Computed values

water-induced splitting of the Si–N linkage of Si(NH₂)₃-NH₂ (a molecular model of silicon nitride) in aqueous media, no extra explicit H2O, [etchant] = 1 M, associative mechanism | ωB97M-V/SMD//B3LYP-D4 (remark: this method missed its lab check; ωB97M-V's Si-N barriers are far below those from measured etch rates) | ΔG‡ at 25 °C (maximum rise in G from the reactants or any prior minimum) 97.3 kJ mol⁻¹ | decadic logarithm of the Eyring–Polanyi rate per bond in s⁻¹ at 25 °C in neat water -4.2
aqueous-phase reaction of OH⁻ with Si(SiH₃)₂(OH)-SiH₃ (Si cluster model) that breaks the Si-Si bond, 4 extra explicit H2O, [etchant] = 1 M, associative pathway | ωB97M-V/C-PCM//B3LYP-D4 (remark: this method missed its lab check) | ΔG‡ at 25 °C (maximum rise in G from the reactants or any prior minimum) 44.7 kJ mol⁻¹ | log10 of the reaction rate per bond in 1/s from the Eyring equation at 25 °C with 1 M etchant 5.0